DFT results

amorphous InGaZnO4 (cooled at 3 K/ps), O atom (neighbours Ga at 1.77 Å (which has 4 O), Zn at 1.94 Å (4 O), In at 2.15 Å (5 O); 1.8 Å from the defect) at an O vacancy (charge +2; the missing O was bonded to 1 In, 1 Ga and 1 Zn; nearest metals Ga at 2.2 Å, In at 2.3 Å, Zn at 2.3 Å, Zn at 2.7 Å and Zn at 3.2 Å) by r2SCAN with half a core hole (remark: such values missed their lab check; a learned potential made the glass) -> defect-induced shift of the same atom's O K-edge onset -0.33 eV, O K-edge XAS centroid shift vs. the same atom in the defect-free structure 0.23 eV